DFT results

Compound; Space group; Case; Theory; Remark; Result
Mn at the Σ13 (510)[001] symmetric tilt grain boundary in fcc Cu; -; substituting for Cu, 3.07 solute atoms per nm²; r²SCAN + Landauer transport; "this method missed its lab check on pure metals' clean boundaries; what a magnetic solute adds depends strongly on the functional; may not be converged"; "specific resistance added to the clean boundary's 0.037 fΩ m²; specific resistance 0.149 fΩ m²; mean electron reflection probability 14.4 %; Landauer conductance per area 0.9667 ×10¹⁵ S/m²"
tetragonal strontium titanate; I4/mcm; vacancy on the oxygen sublattice neighboring a vacancy on the titanium sublattice (V_O–V_Ti), charge -1, spin 1/2, on the O site with 4 Sr and 2 Ti at a mean 2.49 Å, about C1 symmetry, nucleus: O with 2 Ti at 1.88 to 2.08 Å and 2 Sr at 2.74 to 2.75 Å, 2.32 Å from the atom with the most spin; DD-PBE0 on HSE06 geometries; "this charge is never the stable one; some of the distortion may be the host's own"; "isotropic ¹⁷O hyperfine coupling a -41.3 MHz; axial ¹⁷O hyperfine coupling b (A∥ = a + 2b) -42.1 MHz; quadrupole coupling eQVzz/h of ¹⁷O -3.47 MHz; net spin on the atom (in its Voronoi cell) 0.259 electrons"
non-crystalline Si3N4 with 4.3 surface NH2 and 4.3 surface NH per square nanometer; -; "reaction [C4H10O3Si]H* + MoO2Cl2 → [C4H10O3Si]MoO2Cl* + HCl at a full inhibitor layer of butyltrihydroxysilane (bound by Si(nBu)(OH)3 + NH2* → SiC4H11O3* + NH3; 3.4 per nm²), 1.16 nm² supercell"; r²SCAN+rVV10; "not checked against measurements; an unconfirmed saddle; its edge-sharing tetrahedra may be unusually reactive; one patch of a glass that a learned potential made; the slab has a lower form"; "transition-state energy (relative to the separated reactants) 0.05 eV; activation barrier (from the adsorbed state) 0.64 eV"
gaseous SeO; -; name: selenium monoxide; r²SCAN-D4//ωB97X-D3(BJ); this method's mean absolute error is over its lab check's limit; adiabatic electron affinity 1.34 eV
gaseous RhOBr2; -; name: dibromooxorhodium; ωB97M-V//ωB97X-D3(BJ); spin-contaminated; change in the anion's energy on relaxing from the neutral's geometry -0.58 eV
a-SiO2 (4.1 OH/nm²); -; "reaction C4H12NSi* + H2 → C4H13NSi + H* at a full inhibitor layer of bis(dimethylamino)dimethylsilane (bound by SiMe2(NMe2)2 + H* → SiC4H12N* + C2H7N; 2.1 per nm²), 1.45 nm² supercell, gas pressure 10 Pa"; transition-state theory on ωB97M-V//r²SCAN+rVV10; "r2SCAN+rVV10 missed its lab check on layers' densities and losses; one patch of a glass that a learned potential made; the loss may only thin the layer; the slab has a lower form"; "log10 of the net rate per site in s⁻¹, ignoring competing reactions (150 °C) -29.5; log10 of the net rate per site in s⁻¹, ignoring competing reactions (250 °C) -23.3; log10 of the net rate per site in s⁻¹, ignoring competing reactions (350 °C) -19.1; log10 of the net rate per site in s⁻¹, ignoring competing reactions (450 °C) -16.1"
polar Pca2₁ phase of Hf0.5Zr0.5O2 with 12.5 cat.% Nb and N on 6.25% of anion sites; -; zero external stress, random alloy modelled by one Hf14Zr14Nb4O60N4 SQS; r²SCAN+rVV10; -; "density 8.058 g/cm³; effective polar phonon frequency 308 cm-1"
cubic rocksalt (B1) Al0.67Sc0.33N with 8.33% gallium substitution on the cation sublattice; -; zero external stress, random alloy modelled by one Al28Sc16Ga4N48 SQS; r²SCAN+rVV10; -; "effective coordination number of N 5.8; mean bond length of N 2.101 Å"
the aqueous equilibrium [ReO3(OH)(H2O)] + Cl⁻ + H⁺ ⇌ [ReO3Cl(H2O)2]; -; -; ωB97M-V/SMD//B3LYP-D4 with 12 explicit outer waters plus a DLPNO-CCSD(T) correction found without them; "not checked against measurements, and ωB97M-V/SMD's mean absolute error on binding constants is 1.8 log units; a species may have a lower form"; log10 of the equilibrium constant at 25 °C -0.1
disordered RuO2 layer on Ru(0001), with 3.8 OH per nm² (a model of ruthenium's native oxide); -; reaction O-H* + SiMe3(NMe2) → O-SiMe3* + HNMe2 (SiMe3(NMe2) = (dimethylamino)trimethylsilane), 1.57 nm² supercell, gas pressure 10 Pa; transition-state theory on rev-vdW-DF2//r²SCAN+rVV10; "this method missed its lab check on sticking probabilities; a structure isn't fully relaxed; its electronic state is in doubt; one patch of a glass that a learned potential made; other bonds change too; with estimated vibrations"; "log10 of the reverse rate constant in s⁻¹ (250 °C) -1.9; log10 of the reaction probability per collision (250 °C) -2.4"
cleavage of the Si–C bond in Si(OH)2F-CH2SiH3 (model cluster for SiC or SiCO) by aqueous F⁻; -; extra explicit waters: 3, etchant: 1 M, mechanism: associative; DLPNO-CCSD(T)/CBS//B3LYP-D4 plus ωB97M-V/SMD solvation; this method missed its lab check; "Gibbs energy barrier at 25 °C (largest rise from the reactants or any minimum reached first) 144.7 kJ/mol; log10 of the Eyring rate per bond in s⁻¹ (25 °C, 1 mol/L of etchant) -12.6"
initially bare amorphous Al2O3, after adsorbing 2.7 HF per nm²; -; 1.11 nm² cell; r²SCAN+rVV10; "a rebuilt layer, which a real surface needn't reach; one patch of a glass that a learned potential made"; "mean Bader charge before the modification (lifted surface Al bonded to 1 F of the added atoms) 2.57 e; mean Bader charge after the modification (lifted surface Al bonded to 1 F of the added atoms) 2.59 e; mean length of the intact back bonds to O before the modification (lifted surface Al bonded to 1 F of the added atoms) 1.796 Å; mean length of the intact back bonds to O after the modification (lifted surface Al bonded to 1 F of the added atoms) 1.795 Å"